Calculated properties

compound & space group & system & functional & result \\
\hline
ferroelectric LiNbO3 & R3c & -1% biaxial strain in the (11-20) plane & PET-OMat-S (machine-learned potential) & strain energy per atom 1.630 meV/atom; direction-averaged in-plane stress σip (positive for tension) -2.321 GPa \\
Zr₂SnPtS₈ & No. 156 & constrained to the Zr₂SnPtSe₈ lattice & r²SCAN+D3(BJ) & lowest zone-centre optic mode frequency (negative when imaginary) 10.55 cm⁻¹ \\